{"formula": "monoclinic RbLiF₂", "sg": "C2/c", "case": "(001) surface plane, film 11.6 angstroms in thickness", "xc": "HSE06@PBE", "computed band gap [eV]": 7.08}
{"formula": "monoclinic SnGe₂STe₂", "sg": "Cm", "case": "(010) surface plane, film 6.3 angstroms in thickness", "xc": "LDA", "electron affinity [eV]": 4.43}